First-principles data

crystal, space group, system, functional, result
orthorhombic In₃NP₂, Cmc2₁, "(110) surface, 11.5 Å film", PBEsol, calculated smallest direct gap 0.780 eV
rhombohedral Li₂TeI₆, R3̄, -, HSE06+D3, calculated smallest direct gap 2.728 eV; hole mass (harmonic mean over directions) 1.419 m_e
PtSSe, P-3m1, "sheet, 1 layer", r2SCAN+D3(BJ), calculated smallest direct gap 1.915 eV
rhombohedral InGa₄P₅, R3m, "(112̄0) surface, 5.9 Å film", LDA, calculated smallest direct gap 0.549 eV